Simulation summary

Q: What does r2SCAN+rVV10 give for amorphous Si32Te63Se5 (remark: a learned potential made the glass)?
A: The clamped-ion relative permittivity is 8.28 and the total static dielectric constant is 11.0.

Task: estimate the r2SCAN+rVV10 result for Ge₄₉Sb₁₈Se₃₃ glass (remark: a learned potential made the glass).
Answer: mass density (ρ) 5.14 g cm⁻³